Simulation summary

1. MgCr2Se4 (space group Fd-3m): r2SCAN0 net magnetization 0.9 Bohr magnetons per atom